DFT results

HfN2W (space group P-6m2, No. 187) was studied in SCAN, where its density of states within about 0.2 eV of the Fermi energy equals 0.190 states/eV per atom and its mean Fermi speed equals 2.897 10⁵ m/s.
Within SevenNet-l3i5 (machine-learned potential), LiO2Rh (space group R-3m, No. 166) is found to have a mean atomic volume of 12.0 Å3/atom.